Calculated properties

Compound	Space group	System	Functional	Remark	Result	observed
tribarium silicate	I4/mcm	scandium atom occupying a barium lattice site (10-fold site), substituted fraction x = 1/12	r2SCAN	-	net spin moment of the cell 1 μB; largest spin moment on one atom 0.074 μB	-
Al₄N₂PAs	P3m1	-	HSE06	doubtful: it includes the strain energy of another functional's geometry	formation energy -0.7 eV per atom	-
Y2ZrO5	C2/c	neutral Zr vacancy, 32-atom cell, from the pure elements	HSE06	doubtful: it includes the strain energy of another functional's geometry	formation energy 16.2 eV	-
BeRbCl₃	C2/m	fluorine atom occupying a chlorine lattice site (4-fold site), substituted fraction x = 1/18	r2SCAN+SOC	doubtful: it includes the strain energy of another functional's geometry	substitution energy -2.1 eV	-
ordered Al₀.₅Ga₁.₅S₂Se	Cm	-	PET-OMat-S (machine-learned potential)	-	bulk modulus 26 GPa	-
ScAl2B3N6	Cm	Zn substituting for Al (site 2 of 2), 1 in 6	r2SCAN	-	substitution energy 3.9 eV	-
ZnRh₄Sc₃	R-3m	lutetium atom occupying a scandium lattice site (14-fold site), substituted fraction x = 1/12	TASK	doubtful: the k-mesh, or the interpolation on it, may be too coarse	density of states within about 0.4 eV of the Fermi level 0.277 states/eV per atom	-
PdZn8	I4/mmm	-	r2SCAN	-	density of states within about 0.2 eV of the Fermi level 0.211 states/eV per atom	-
zinc metasilicate	Pnma	-	PBEsol	-	formation energy -2.2 eV per atom	ZnSiO3 (phase not stated): formation enthalpy = -1260 kJ/mol (298 K)
AlZn₇	Fm-3m	neutral zinc vacancy (next to 12 Zn), aluminum-rich, 32 atoms/cell	r2SCAN	doubtful	formation energy 0.3 eV	-
LiI	Fm-3m	-	r2SCAN	-	formation energy -1.5 eV per atom	formation enthalpy = -271.1 kJ/mol (NaCl type, 298 K)
Cu₃SrSi₂	P6₃/mmc	(10-10) face, 7.0 Å thick film	optPBE-vdW	doubtful: it includes the strain energy of another functional's geometry	surface energy 1.2 J/m²	-
PtIrLa₃	C2/m	(001) face, 9.4 Å thick film	optB88-vdW	-	density of states within about 0.2 eV of the Fermi level 0.788 states/eV per atom	-
Fe₅Si	P4/mmm	lead atom occupying a silicon lattice site, substituted fraction x = 1/4	LDA	-	density of states within about 0.4 eV of the Fermi level 1.111 states/eV per atom; spin polarisation near the Fermi level 21.88 %; net spin moment of the cell 34.82 μB; largest spin moment on one atom 2.347 μB	-
Al2BP2As	I-4m2	-	PET-MAD-S 1.6+D3(BJ) (machine-learned potential)	-	volume 18 Å³ per atom	-
Pd₅RuNb₂	Pbam	neutral oxygen interstitial, 32 atoms per supercell	r2SCAN	-	density of states within about 0.4 eV of the Fermi level 0.454 states/eV per atom	-
Al₄CuIr₅	P4/mmm	(110) face, 8.4 Å thick film	HISS	-	density of states within about 0.2 eV of the Fermi level 0.381 states/eV per atom	-
Zn2NI	Pnma	(001) surface, 11.8 Å film	HISS	-	calculated smallest direct gap 3.442 eV	-
Ca2Ru3O8	C2/m	-	MACE-MPA-0 (machine-learned potential)	-	lowest optical phonon at the zone centre (negative if imaginary) 105.2 cm⁻¹	-
B₂NP	Pmc2₁	(110) face, 7.5 Å thick film	HSE06	-	calculated band gap 1.9 eV	-
alpha-tungstia	P4/ncc	rhodium atom occupying a tungsten lattice site, 25% Rh doping	ωB97X	doubtful: the moment doesn't fit the electron count, so bands are partly filled on this k-mesh	calculated widest gap near the Fermi level 0.395 eV; calculated gap between filled and empty levels 0.000 eV; net spin moment of the cell 2.111 μB; largest spin moment on one atom 0.860 μB	undoped WO3 (P21/c): band gap = 2.75 eV
InPt₃	C2/m	neutral platinum vacancy (site 1 of 3), indium-rich, 32 atoms/cell	PBEsol	-	formation energy 0.4 eV	-
TiLa₂MgO₆	C2/m	fluorine atom occupying an oxygen lattice site (5-fold site), substituted fraction x = 1/18	PBEsol	-	net spin moment of the cell 1 μB; largest spin moment on one atom 0.213 μB	-
In₂PdSc	C2/m	tin atom occupying an indium lattice site (12-fold site), substituted fraction x = 1/16	SOGGA	doubtful: it includes the strain energy of another functional's geometry	substitution energy -0.2 eV	-